Simulation summary

r²SCAN gives SrCaMgBiSb (Cmc21) (remark: without LO-TO splitting) a highest-frequency Γ mode without LO–TO splitting of 252 cm-1.
PBEsol predicts that Ga$_3$B$_4$P$_7$ (I$\bar{4}$m2) ((100) biaxial strain, ε = -2%) (remark: without LO-TO splitting) has a highest-frequency Γ mode without LO–TO splitting of 718 cm-1.
PBEsol gives hafnium niobium carbide (HfNbC) (R3m) (using the TiNbC cell parameters) (remark: without LO-TO splitting) a highest-frequency Γ mode without LO–TO splitting of 706 cm-1.
PBEsol predicts that VMo3 (Immm) (remark: without LO-TO splitting) has a highest-frequency Γ mode without LO–TO splitting of 289 cm-1.
HSE12s gives Ni$_2$CuIn$_3$ intermetallic (P$\bar{3}$m1) (remark: without LO-TO splitting) a highest-frequency Γ mode without LO–TO splitting of 179 cm-1.
MACE-MPA-0 (machine-learned potential) predicts that zirconium vanadium niobium nitride (ZrVNbN$_3$) (P3m1) (using the ZrTiNbN$_3$ cell parameters) (remark: without LO-TO splitting) has a highest-frequency Γ mode without LO–TO splitting of 459 cm-1.
PBEsol gives PtSi$_3$C$_3$Sn (Pm) (remark: without LO-TO splitting) a highest-frequency Γ mode without LO–TO splitting of 757 cm-1.
HSE06 predicts that NbPd$_2$ intermetallic (Immm) (remark: without LO-TO splitting) has a highest-frequency Γ mode without LO–TO splitting of 199 cm-1.
PET-MAD-S 1.6 (machine-learned potential) gives Pd$_4$SnBi intermetallic (F$\bar{4}$3m) (remark: without LO-TO splitting) a highest-frequency Γ mode without LO–TO splitting of 278 cm-1.
PBEsol predicts that ordered Sc$_{0.25}$In$_{0.5}$Al$_{0.25}$N (Cmmm) (remark: without LO-TO splitting) has a highest-frequency Γ mode without LO–TO splitting of 649 cm-1.
r²SCAN+D3(BJ)-ATM gives Lu3O4Br (P4/mmm) (remark: without LO-TO splitting) a highest-frequency Γ mode without LO–TO splitting of 579 cm-1.
r²SCAN predicts that BaYZn4 (Immm) (remark: without LO-TO splitting) has a highest-frequency Γ mode without LO–TO splitting of 165 cm-1.